Calculated properties

VNdGe$_3$ (space group P6$_3$/mmc) | DFT-r2SCAN (remark: 4f moments left out) | magnetic moment 0.00 μ_B/atom
ScNi3 (space group Pm-3m) | DFT-r2SCAN | magnetic moment 0.15 μ_B/atom